Calculated properties

trigonal Al3Ga2InN6 [P3m1] (-2.4% biaxial strain parallel to (10-10)) was studied in DFT-PBE, where its computed Eg^dir equals 1.340 eV.
tetragonal AlCo2Mo [P4/mmm] was studied in SevenNet-l3i5 (machine-learned potential) (remark: doubtful: the cell is unstable against strain in DFT), where its modulus of rigidity (Hill average) equals 31.95 GPa, its Young's modulus (Voigt–Reuss–Hill average) equals 91.70 GPa, its C11 equals 332.5 GPa, its C12 equals 142.1 GPa, its C13 equals 221.3 GPa and its C33 equals 285.3 GPa.